Pd7Tl [#139] / r2SCAN meta-GGA (remark: without LO-TO splitting) / highest optical phonon frequency at Γ 200 cm-1
BaIrPdO6 [#149], -1.6% biaxial strain in the (0001) plane / r2SCAN meta-GGA (remark: without LO-TO splitting) / highest optical phonon frequency at Γ 701 cm-1
CuHg2AlTe4 [#8] / r2SCAN meta-GGA (remark: without LO-TO splitting) / highest optical phonon frequency at Γ 307 cm-1
AgAuSn2 [#123], on the lattice of AgInSn2 / r2SCAN meta-GGA (remark: without LO-TO splitting) / highest optical phonon frequency at Γ 73 cm-1
Cs2KLa3Te6 [#12] / r2SCAN+D3(BJ) (remark: without LO-TO splitting) / highest optical phonon frequency at Γ 145 cm-1
ordered In0.25Ga0.5Al0.25Sb [#38] / r2SCAN meta-GGA (remark: without LO-TO splitting) / highest optical phonon frequency at Γ 313 cm-1
PbSnSSe [#10] / DFT (PBEsol) (remark: without LO-TO splitting) / highest optical phonon frequency at Γ 204 cm-1
perovskite KTaO3 / r2SCAN meta-GGA (remark: without LO-TO splitting) / highest optical phonon frequency at Γ 534 cm-1; vs observed: highest zone-centre phonon 838 cm⁻¹ (cubic perovskite, 295 K, infrared reflectance)
ordered Cd0.2Zn0.8S0.2Se0.8 [#119] / HSE06 hybrid DFT (remark: without LO-TO splitting) / highest optical phonon frequency at Γ 295 cm-1
MgHfZnGa [Pmmm], +0.75% biaxial strain in the (010) plane / r2SCAN meta-GGA (remark: without LO-TO splitting) / highest optical phonon frequency at Γ 294 cm-1
Ba2IrZnN [#123], -2% uniaxial strain along [110] / HSE06 hybrid DFT (remark: without LO-TO splitting) / highest optical phonon frequency at Γ 793 cm-1
Cu4ZrS4 [#121], +1.6% biaxial strain in the (110) plane / r2SCAN meta-GGA (remark: without LO-TO splitting) / highest optical phonon frequency at Γ 421 cm-1